crystal	symmetry	functional	result
Sc6P2Se3S	C2/m	DFT-r2SCAN	⟨q<sub>Bader</sub>⟩(Sc) 1.65 e; ⟨q<sub>Bader</sub>⟩(P) -1.98 e; ⟨q<sub>Bader</sub>⟩(Se) -1.43 e; ⟨q<sub>Bader</sub>⟩(S) -1.63 e
Mg3O(OH)4	P-3m1	r²SCAN+rVV10	⟨q<sub>Bader</sub>⟩(Mg) 1.76 e; ⟨q<sub>Bader</sub>⟩(O) -1.50 e; ⟨q<sub>Bader</sub>⟩(H) 0.56 e
monoclinic Ag<sub>2</sub>CdP<sub>2</sub>S<sub>6</sub>	C2/c, no. 15	r²SCAN+rVV10	Bader volume averaged over Ag sites 21.4 Å³; Bader volume averaged over Cd sites 16.7 Å³; Bader volume averaged over P sites 11.4 Å³; Bader volume averaged over S sites 25.6 Å³
WNi6Zn	P4/mmm	DFT-r2SCAN	calculated energy gap including spin-orbit interaction 0.00 eV
triclinic Bi<sub>2</sub>AlSe<sub>2</sub>BrCl<sub>4</sub>	P-1, no. 2	r²SCAN+rVV10	electron effective mass m<sub>e</sub>* along the b direction 0.14 m_0; effective electron mass at 11° to the a* axis 0.27 m_0; conduction-band effective mass normal to the (001) plane 9.2 m_0
Pd2SnSb	Pmma	DFT-r2SCAN	reflectance at 450 nm 55 %; reflectance at 550 nm 68 %; reflectance at 633 nm 69 %; reflectance at 650 nm 68 %
orthorhombic Na<sub>2</sub>LiMgH<sub>5</sub> (sodium lithium magnesium hydride)	Cmc2<sub>1</sub>, no. 36	DFT-r2SCAN	calculated electronic band gap 3.28 eV
PbCuNiF6	P-31c	r²SCAN+U	E<sub>f</sub> -2.21 eV atom⁻¹
LaNi4P12	Im-3	DFT-r2SCAN	P quadrupolar asymmetry parameter η<sub>Q</sub> 0.92
cubic K<sub>6</sub>BaBr<sub>8</sub> (potassium barium bromide)	Fm-3m, no. 225	r²SCAN+rVV10	average volume per atom 37.9 Å³ per atom
BaFe2(P2O7)2	P-1	r²SCAN+U	elastic constant C<sub>45</sub> -0.5 GPa; elastic constant C<sub>46</sub> 0.2 GPa; elastic constant C<sub>56</sub> -2.2 GPa
monoclinic Cu<sub>2</sub>PdTe<sub>2</sub>Se	C2/m, no. 12	DFT-r2SCAN	Cu 3d projected DOS at the Fermi level (states/eV per Cu atom) 0.17; Pd 4d projected DOS at the Fermi level (states/eV per Pd atom) 0.21; Te 5s projected DOS at the Fermi level (states/eV per Te atom) 0.009; Te 5p projected DOS at the Fermi level (states/eV per Te atom) 0.36; Se 4p projected DOS at the Fermi level (states/eV per Se atom) 0.33
monoclinic PuSn<sub>2</sub>F<sub>8</sub> (plutonium tin fluoride)	C2/m, no. 12	r²SCAN+rVV10	site-projected magnetic moment of Pu 3.58 μ_B
C3H5NO3	P21/c	DFT-r2SCAN	r2SCAN band gap before spin-orbit correction 5.17 eV
UBi2Tl2Se6	C2/m	r²SCAN+rVV10	average volume per atom 31.6 Å³ per atom
monoclinic La<sub>2</sub>TeO<sub>5</sub>	P2<sub>1</sub>/c, no. 14	DFT-r2SCAN	valence-band separation E<sub>v1</sub> − E<sub>v2</sub> 0.00 eV
tetragonal U-Pt-Sn compound U<sub>2</sub>Pt<sub>2</sub>Sn	P4<sub>2</sub>/mnm, no. 136	DFT-r2SCAN	Bader volume averaged over U sites 20.3 Å³; Bader volume averaged over Pt sites 23.4 Å³; Bader volume averaged over Sn sites 25.5 Å³
monoclinic BaPtSi (barium platinum silicide)	P2<sub>1</sub>/c, no. 14	DFT-r2SCAN	imaginary part of the interband dielectric function at 3 eV 8.3; imaginary part of the interband dielectric function at 5 eV 5.8
monoclinic Ra<sub>2</sub>LaPaO<sub>6</sub> (radium lanthanum protactinium oxide)	C2/m, no. 12	DFT-r2SCAN	E<sub>f</sub> -3.51 eV atom⁻¹
CeAcBeN3	P21/m	DFT-r2SCAN	m* of holes at 3° from the a-axis 0.74 m_0; effective mass of holes in the plane normal to that direction 1.7 m_0
cubic ordered V<sub>3</sub>In<sub>0.5</sub>Ga<sub>0.5</sub>	Pm-3, no. 200	DFT-r2SCAN	imaginary part of the interband dielectric function at 0.5 eV 69; imaginary part of the interband dielectric function at 0.75 eV 47; imaginary part of the interband dielectric function at 1 eV 39; imaginary part of the interband dielectric function at 1.25 eV 34; imaginary part of the interband dielectric function at 1.5 eV 27; imaginary part of the interband dielectric function at 2 eV 25
PuCe4N5	I4/mmm	DFT-r2SCAN	magnetization M 0.76 Bohr magnetons per atom
orthorhombic Co-In-Sn compound CoInSn	Fddd, no. 70	DFT-r2SCAN	Bader volume averaged over Co sites 14.1 Å³; Bader volume averaged over In sites 19.4 Å³; Bader volume averaged over Sn sites 21.4 Å³
HfV4W	F-43m	DFT-r2SCAN	calculated electronic band gap 0.00 eV